{"compound": "LaPtSi3", "space_group": "I4mm", "system": "(112) surface", "method": "r2SCAN meta-GGA", "surface formation energy [J m-2]": 1.16}
{"compound": "LaPtGe(101) surface", "space_group": "#109", "method": "GGA-PBE", "surface formation energy [J m-2]": 1.09}
{"compound": "AcPt2Ge2(101) surface", "space_group": "#139", "method": "r2SCAN meta-GGA", "surface formation energy [J m-2]": 1.25}
{"compound": "GeSi10N12", "space_group": "I-43m", "system": "(110) surface", "method": "r2SCAN meta-GGA", "remark": "may be polar", "surface formation energy [J m-2]": 2.61}